Calculated properties

- HHf₂₀KTe₈ [P1]: r2SCAN+rVV10 atomic volume 24.5 A^3/atom
- (0001) As₄Ga₄TeZn surface [P-3m1]: r2SCAN+rVV10 surface energy σ 0.20 J m-2
- Ca8Ga2As2Se7 [P-3m1]: r2SCAN+rVV10 bulk modulus B 56 GPa
- Hf₉In₄N₆ [P-6m2]: r2SCAN meta-GGA formation energy from the elements -1.31 eV per atom
- B₃HfSc [Cmcm]: r2SCAN meta-GGA formation energy from the elements -0.84 eV per atom
- MgCd2Se2S [Cmc21]: r2SCAN+rVV10 shear elastic modulus 16 GPa, Young's modulus 43 GPa
- BiGe₄Te₅ [Immm]: r2SCAN+rVV10 crystal density 6.86 g cm⁻³, decomposition energy ΔEd (compound minus competing phases) 121 meV/atom, E_coh 3.13 eV per atom, D(EF) 0.37 per eV per atom
- BBaBeLiO₄ [P31c]: r2SCAN meta-GGA shear elastic modulus 50.4 GPa, Young's modulus 130 GPa